{"formula": "alpha-quartz silica", "sg": "P3₂21, #154", "case": "Ge_Si–S_O pair, lowest formation energy configuration for each q", "xc": "HSE06", "remark": "the supercell may bias an open shell's anisotropy; not checked against measurements", "change in formation energy at a hydrostatic volume change of -1.5% (charge +1, Fermi level at the valence band top) [meV]": 40, "change in formation energy at a hydrostatic volume change of +1.5% (charge +1, Fermi level at the valence band top) [meV]": -31, "change in formation energy at -2% biaxial strain in the (001) plane (charge +1, Fermi level at the valence band top) [meV]": 104, "change in formation energy at +2% biaxial strain in the (001) plane (charge +1, Fermi level at the valence band top) [meV]": -56, "change in formation energy at -1% strain under uniaxial stress along [100] in the most favourable orientation (charge +1, Fermi level at the valence band top) [meV]": 7, "change in formation energy at +1% strain under uniaxial stress along [100] in the most favourable orientation (charge +1, Fermi level at the valence band top) [meV]": -39}
{"formula": "reaction NiCp2* → Ni(cyclo[CCHCHCHCH])(Cp)* + H* on Ni/Si-terminated NiSi(111) precovered with 5.2 Cl per nm²", "case": "simulation cell of 1.54 nm² in the surface plane", "xc": "harmonic transition-state theory on r²SCAN+rVV10//rev-vdW-DF2", "remark": "the same calculation in rev-vdW-DF2 missed its lab check on clean surfaces' barriers; the layer rearranges into a higher form than its reference, and a lower one may exist; the search may have missed a lower arrangement of the layer; may be too fast, as any rise to the separated fragments isn't counted", "log10 of the forward rate constant in s⁻¹ (200 °C)": 2.9, "log10 of the forward rate constant in s⁻¹ (300 °C)": 4.8, "log10 of the forward rate constant in s⁻¹ (400 °C)": 6.1}
{"formula": "CH3 adsorbed on Ru(10-15) precovered with 0.6 cymene per nm²", "case": "1.69 nm² cell, cymene: p-cymene", "xc": "RPBE//rev-vdW-DF2", "remark": "the same calculation in rev-vdW-DF2 missed its lab check on clean surfaces; the search may have missed a lower arrangement of the layer; the clean surface's cell may differ in width", "change in adsorption energy from the clean surface (positive if weaker) [eV]": 0.11}
{"formula": "near-interface oxygen vacancy in the Al₂O₃/As-terminated In₀.₅Ga₀.₅As(001) stack", "case": "3.6 Å into the amorphous Al2O3 from interface 2, the lower As-terminated (001) face of In0.5Ga0.5As against Al2O3, at a site bonded to 3 Al", "xc": "HSE06", "remark": "one site in one model; a metastable level; includes a wider rearrangement of the stack; not converged with the cell's size; this method missed its lab check", "transition level above valence band of In0.5Ga0.5As (+1/0) [eV]": 0.22, "transition level below conduction band of In0.5Ga0.5As (+1/0) [eV]": 0.30, "transition level above valence band of amorphous Al2O3 (+1/0) [eV]": 3.94, "transition level below conduction band of amorphous Al2O3 (+1/0) [eV]": 1.50}
{"formula": "gaseous Co(CH3NC(CH2)NCH3)(Me-amd)", "case": "Me-amd: N,N'-dimethylacetamidinate", "xc": "ωB97M-V//ωB97X-D3(BJ)", "remark": "a ground state's spin is unsure", "ground-state spin multiplicity": 5}
{"formula": "amorphous Ga-Zn oxide (Ga:Zn = 5:1)", "case": "O atom (bonded to 2 Ga and 2 Zn; 3.72 Å from the defect) at interstitial H (charge +1; as a hydroxyl; nearest metals Ga at 2.4 Å, Ga at 2.4 Å, Ga at 2.4 Å, Ga at 2.5 Å and Ga at 2.9 Å)", "xc": "r²SCAN", "remark": "not checked against measurements; a learned potential made the glass; without the cell's charged background, about 0.2 eV higher per unit of positive charge; with the core hole its sign may differ", "initial-state O 1s binding-energy shift (relative to its element's mean in the defect-free film) [eV]": 0.24, "initial-state O 1s binding-energy shift (relative to the same atom without the defect) [eV]": 0.11}
{"formula": "vacant In site near the interface of Al₂O₃ with In-terminated InP(001)", "case": "9.4 Å into the InP from interface 2, the lower cation-terminated (001) face of InP against Al2O3, at a site bonded to 4 P", "xc": "TASK", "remark": "one site in one model; the defect moves or rebonds away from this site; the same calculation in HSE06 missed its lab check", "effective correlation energy U (charge 0) [eV]": 0.16, "effective correlation energy U (charge -1) [eV]": -0.70, "effective correlation energy U (charge -2) [eV]": 0.34}
{"formula": "gas-phase abstraction Sc(Me-amd)Cp2 + CH3 → Sc(CH3NC(CH3)NCH2)Cp2 + CH4", "case": "Me-amd: N,N'-dimethylacetamidinate", "xc": "ωB97X-D3(BJ)", "C-H distance (reacting bond in the first reactant) [Å]": 1.11, "C-H Mayer bond order (reacting bond in the first reactant)": 0.94, "Hirshfeld charge on the Sc in the first reactant [e]": 0.42, "Hirshfeld charge on the C at the reaction site in the first reactant [e]": -0.06}
{"formula": "3C-silicon carbide", "sg": "F4̄3m, #216", "case": "P_Si–V_Si pair, at the lowest point of the migration energy curve", "xc": "PBEsol", "remark": "a rival form or path lies close; not checked against measurements", "lowest principal value of the elastic dipole (positive if it expands the crystal) (charge 0) [eV]": -33.1, "middle principal value of the elastic dipole (positive if it expands the crystal) (charge 0) [eV]": -8.5, "highest principal value of the elastic dipole (positive if it expands the crystal) (charge 0) [eV]": 0.8}
{"formula": "reaction AlI3* → AlI2* + I* on Al-terminated γ-TiAl(110) precovered with 3.7 CH3CH(CH3)O per nm²", "case": "simulation cell of 1.37 nm² in the surface plane", "xc": "optB88-vdW//rev-vdW-DF2", "remark": "the same calculation in rev-vdW-DF2 missed its lab check on clean surfaces' barriers; the surface itself rearranges; the layer rearranges into a higher form than its reference, and a lower one may exist; it may split as it lands; the saddle has no imaginary mode on a rigid slab; the search may have missed a lower arrangement of the layer; the barrier may be too low, as DFT didn't follow the whole path; an earlier saddle may be higher", "activation barrier from the adsorbed reactant [eV]": 0.27}
{"formula": "SiH₂I₂* ⟶ SiH₂I* + I* on a 4.0 nm⁻² Cp-precovered, Si-terminated CoSi₂(111) surface", "case": "simulation cell of 1.49 nm² in the surface plane", "xc": "RPBE//rev-vdW-DF2", "remark": "the layer has a lower arrangement that the search missed; a lower path may have been missed; no saddle, and the path may rise further; the reactant is unbound in this method, so this means little", "energy of the proposed path's top above the adsorbed reactant [eV]": 2.06}
{"formula": "ZnO(0001) (wurtzite, hydroxylated, 5.6 bridging OH/nm²)", "case": "surface O atom (bonded to Zn, and to Cl of the adsorbate; accepting an H bond from O; 0.7 Å above the adsorbate-free surface's top heavy atom) beside reacted Cl2 (split into Cl (on Zn) and Cl (on O and Zn)), coverage = 0.92/nm2", "xc": "r²SCAN on r²SCAN+rVV10 geometries", "remark": "the slab has an unscreened polarization field; other products may be lower; less sure, as electrons probably drifted into a level that the hole pulls down", "Bader charge of O (with the core hole, counting its charge) [e]": -0.53}
{"formula": "boron nitride", "sg": "P6₃/mmc, #194", "case": "layered hexagonal, shear on the (101̄0) plane toward [1̄21̄0], all other stress components held at zero", "xc": "r²SCAN+rVV10", "remark": "past the first instability in r2SCAN+rVV10", "lowest phonon frequency (over a small supercell's wavevectors without the translations, negative if imaginary, at 3.5% shear strain) [THz]": 1.49, "lowest phonon frequency (over a small supercell's wavevectors without the translations, negative if imaginary, at 7% shear strain) [THz]": 1.43, "lowest phonon frequency (over a small supercell's wavevectors without the translations, negative if imaginary, at 14% shear strain) [THz]": 1.26, "lowest phonon frequency (over a small supercell's wavevectors without the translations, negative if imaginary, at 21% shear strain) [THz]": -1.39, "lowest phonon frequency (over a small supercell's wavevectors without the translations, negative if imaginary, at 35% shear strain) [THz]": -6.50}
{"formula": "a shorted capacitor of polar (Pca21) Hf0.5Zr0.5O2 (001) between Si-ended CoSi2(001) electrodes", "case": "8 cation planes thick, ordered alloy, fluorite-type CoSi2 strained to fit the film, abrupt single-domain model, polarization counted from cubic fluorite, with 1/2 O added for each outermost cation at its top interface, polarized away from the top interface, at the interface that the polarization points toward", "xc": "r²SCAN+rVV10", "remark": "not checked against measurements; the electrode is strained by up to 5.1%", "distance from the film's outermost cations to the electrode's first plane [Å]": 2.34, "buckling of the electrode's first plane [Å]": 0.08, "Bader charge of the nearer half of the electrode [e/nm²]": 1.94, "mean Bader charge of the film's outermost O [e]": -1.49, "greatest height of the film's O beyond its outermost cations [Å]": 0.66}
{"formula": "Ge–N bond-breaking step in wet etching of surface-oxidized germanium nitride by aqueous H₂O₂ (GeF₃-NH₂ cluster, no O–O scission)", "case": "associative alternative to the lowest reaction path identified, at 1 M etchant with 3 more explicit waters", "xc": "PBE0-D3(BJ)/SMD//B3LYP-D4", "remark": "this method missed its lab check; rough, as a constrained structure stands in for a saddle; a structure keeps a stray imaginary mode", "Gibbs energy barrier at 25 °C (largest rise from the reactants or any minimum reached first) [kJ/mol]": 80.6}
{"formula": "amorphous In-Ga oxide (In:Ga = 1:1)", "case": "O atom (bonded to 2 In and 1 Ga; 2.70 Å from the defect) at an O vacancy holding one H (charge +1; as H on metal; the missing O was bonded to 1 In and 2 Ga; nearest metals Ga at 1.9 Å, In at 2.3 Å, Ga at 2.8 Å, In at 3.5 Å and In at 3.6 Å)", "xc": "r²SCAN", "remark": "not checked against measurements; a learned potential made the glass; without the cell's charged background, about 0.2 eV higher per unit of positive charge; with the core hole its sign may differ", "initial-state O 1s binding-energy shift (relative to its element's mean in the defect-free film) [eV]": -0.38, "initial-state O 1s binding-energy shift (relative to the same atom without the defect) [eV]": -0.11}
{"formula": "beta-Si3N4", "sg": "P63/m", "case": "P on N's site, 6h N site, charge -2, P relaxed off the site, no free-carrier scattering, 1e20 defects/cm³, averaged over directions", "xc": "HSE06 (partly with r²SCAN force constants) + T-matrix and Boltzmann transport", "remark": "the same calculation in r2SCAN missed its lab check on dopants that give free carriers; the defect's scattering is probably a little low; this method makes the pure crystal's conductivity far too high", "lattice thermal conductivity at 300 K (with only the defect's force-constant change) [W/(m K)]": 90.3}
{"formula": "m-hafnium oxide", "case": "Nb_Hf–S_O pair, charge 0, spin 1/2, on the O site with 3 Hf at a mean 2.08 Å, about C1 symmetry, nucleus: Hf with 7 O at 2.04 to 2.23 Å, 3.49 Å from the atom with the most spin", "xc": "PBEsol on HSE06 geometries", "remark": "hardly checked against measurements for such a metal; the isotropic part lacks core polarization", "isotropic ¹⁷⁷Hf hyperfine coupling a [MHz]": 12.4, "axial ¹⁷⁷Hf hyperfine coupling b (A∥ = a + 2b) [MHz]": 0.39}
{"formula": "amorphous In-Zn-O with In:Zn = 5:1", "case": "13 O atoms (those within 4 Å of the defect) at an O vacancy (charge +2; the missing O was bonded to 2 In and 1 Zn; nearest metals Zn at 2.3 Å, In at 2.3 Å, In at 2.5 Å, Zn at 3.0 Å and Zn at 3.1 Å)", "xc": "r²SCAN", "remark": "not checked against measurements; a learned potential made the glass; without the cell's charged background, about 0.2 eV higher per unit of positive charge", "mean initial-state O 1s binding-energy shift (relative to the same atoms without the defect) [eV]": 0.26}
{"formula": "wurtzite AlN(0001) capacitor with short-circuited Pt(111) electrodes", "case": "8 cation planes thick, fcc Pt strained to fit the film, single domain, with 1/3 O added for each outermost cation at its top interface, polarized toward the top interface", "xc": "RPBE on r²SCAN+rVV10 geometries", "remark": "not checked against measurements; an electrode reconstructed; an interface reacted; an electrode reconstructed in the reference capacitor", "shift of the top interface's electron barrier from the stoichiometric interface's [eV]": -1.21}
{"formula": "amorphous In-Zn-O with In:Zn = 2:1", "case": "O atom (bonded to 3 In; 3.86 Å from the defect) at an O vacancy holding two H (charge +2; as one H on metal and a hydroxyl; the missing O was bonded to 2 In and 2 Zn; nearest metals Zn at 2.2 Å, In at 2.2 Å, Zn at 2.3 Å, In at 2.6 Å and In at 2.9 Å)", "xc": "r²SCAN", "remark": "not checked against measurements; a learned potential made the glass; includes a lasting rearrangement of the glass; without the cell's charged background, about 0.2 eV higher per unit of positive charge; with the core hole its sign may differ", "initial-state O 1s binding-energy shift (relative to its element's mean in the defect-free film) [eV]": -0.12, "initial-state O 1s binding-energy shift (relative to the same atom without the defect) [eV]": 0.09}
{"formula": "gas-phase reaction Hf(N(CH3)2)3Cp + SiH(NH2)3 → HfH(N(CH3)2)3 + Si(NH2)3(cyclo[CHCHCHCHCH])", "case": "second reactant: a molecular model of a hydride on nitride; surface modeled: silicon nitride", "xc": "ωB97X-D3(BJ)", "Hf-C distance (reacting bond in the first reactant) [Å]": 2.51, "Hf-C Mayer bond order (reacting bond in the first reactant)": 1.60, "Hirshfeld charge on the Hf in the first reactant [e]": 0.63, "Si-H distance (reacting bond in the second reactant) [Å]": 1.49, "Si-H Mayer bond order (reacting bond in the second reactant)": 0.95, "Hirshfeld charge on the Si in the second reactant [e]": 0.42}
{"formula": "Br-adsorbed Si(111) (θ = 1.3 Br/nm², clean starting surface: 2×2 with adatoms and rest atoms)", "case": "removal of one surface atom as SiBr(g), lateral cell area of 1.53 nm²", "xc": "RPBE//r²SCAN+rVV10", "remark": "not checked against measurements; an upper bound", "removal energy (at the easiest site found, with any ligands taken from the surface) [eV]": 4.78}
{"formula": "cubic scandium oxide", "case": "Ti interstitial migration, path: the lowest for long-range travel, charge +2", "xc": "HSE06", "remark": "the supercell may bias an open shell's anisotropy; not checked against measurements", "lowest principal value of the saddle's elastic dipole less the ground state's orientation average (positive if it expands the crystal) [eV]": -11.7, "middle principal value of the saddle's elastic dipole less the ground state's orientation average (positive if it expands the crystal) [eV]": 2.9, "highest principal value of the saddle's elastic dipole less the ground state's orientation average (positive if it expands the crystal) [eV]": 17.8}
{"formula": "Zn/Ta co-substituted anatase TiO₂ with 1 Zn and 2 Ta on the Ti sublattice per 16 f.u.", "case": "most stable of the configurations tested, unstressed", "xc": "PBEsol", "remark": "the same calculation in r2SCAN+rVV10 missed its lab check; the rutile cell can't hold a distortion that may lower it; these methods wrongly put other TiO2 phases below rutile", "energy relative to the rutile phase [meV per formula unit]": -42.7}
{"formula": "single rhodium adatom at the B-type step edge, with its triangular microfacet, on palladium (111)", "xc": "transition-state theory on PBEsol", "remark": "the same calculation in r2SCAN+rVV10 missed its lab check on barriers; the adatom is metastable, as it's lower once it enters or rearranges the surface; the prefactor is assumed, and may be tenfold off; only a scale, as the barrier is under 3 kT", "rate per path of descending the step by exchange (25 °C) [s⁻¹]": 1.1e+11, "rate per path of descending the step by exchange (100 °C) [s⁻¹]": 2e+11, "rate per path of descending the step by exchange (250 °C) [s⁻¹]": 3.9e+11, "rate per path of descending the step by exchange (400 °C) [s⁻¹]": 5.7e+11}
{"formula": "structurally rearranged fluorine-bearing amorphous Al₂O₃ with 3.6 oxygen atoms per square nanometer each replaced by 2 F", "case": "lateral cell area of 1.11 nm²", "xc": "HSE06//r²SCAN+rVV10", "remark": "a rebuilt layer, which a real surface needn't reach; one patch of a glass that a learned potential made", "lowest unoccupied level of the slab's upper half (relative to vacuum) [eV]": -2.95}
{"formula": "Ge(100)-(2×1), with one I on each dimer atom", "case": "etch step (*Ge)2(*GeI)GeI + HI(g) → (*Ge)2GeI2 + *GeHI (HI breaking the Ge-Ge dimer bond), 1.28 nm² cell", "xc": "transition-state theory on HSE06-D3(BJ)//r²SCAN+rVV10", "remark": "r2SCAN+rVV10 missed its lab check on barriers", "log10 of the rate of crossing the barrier in s⁻¹ (from the gas at 1 Torr, per free site, 25 °C)": -30.8, "log10 of the rate of crossing the barrier in s⁻¹ (from the gas at 1 Torr, per free site, 250 °C)": -16.4, "log10 of the rate of crossing the barrier in s⁻¹ (from the gas at 1 Torr, per free site, 600 °C)": -8.5, "log10 of the rate constant of crossing the barrier in s⁻¹ (from the adsorbed state, 25 °C)": -25.8, "log10 of the rate constant of crossing the barrier in s⁻¹ (from the adsorbed state, 250 °C)": -9.5, "log10 of the rate constant of crossing the barrier in s⁻¹ (from the adsorbed state, 600 °C)": -0.9}
{"formula": "Ni at the Ir/β-Si₃N₄ coincidence phase boundary, (111) plane of Ir against (0001) plane of β-Si₃N₄", "case": "most favourable interstitial site, a single solute atom per 1.60 nm², 25:3 in-plane cell ratio, misoriented by 30°, Si₃N₄ strained 3.2%/3.2%", "xc": "r²SCAN", "remark": "not checked against measurements; an idealized interface, with no sites tried inside the Si3N4", "segregation energy from a substitutional site in bulk Ir (negative if bound) [eV]": -0.33}
{"formula": "tungsten mononitride", "sg": "Pm3̄m, #221", "case": "Ca interstitial migration", "xc": "RPBE on r²SCAN geometries", "remark": "not checked against measurements", "migration barrier (in all three dimensions) [eV]": 6.36, "solution energy at the highest saddle (against bulk Ca) [eV]": 7.50}
{"formula": "hexagonal lanthanum oxide", "sg": "P3̄m1, #164", "case": "point defect Sc_La, charge -1, spin 1/2, about Cs symmetry, nucleus: La with 7 O at 2.39 to 2.84 Å, 3.75 Å from the atom with the most spin, mean of 2 alike", "xc": "DD-PBE0 on HSE06 geometries", "remark": "hardly checked against measurements for such a metal; the cell is far too small for this state; the orbital term is left out, and may be large; the isotropic part lacks core polarization", "isotropic ¹³⁹La hyperfine coupling a [MHz]": 0.18, "axial ¹³⁹La hyperfine coupling b (A∥ = a + 2b) [MHz]": 6.31}
{"formula": "interstitial H near the interface of SiO2 on relaxed Si0.75Ge0.25(001)", "case": "0.2 Å into the Si0.75Ge0.25 from interface 1, bonded to 2 Si at charge +1, bonded to 1 Si at charge -1, Fermi level at the VBM of Si0.75Ge0.25, against H2 molecules", "xc": "HISS", "remark": "one site in one model; not checked against measurements", "formation energy (charge +1) [eV]": 0.38, "formation energy (charge 0) [eV]": 1.47}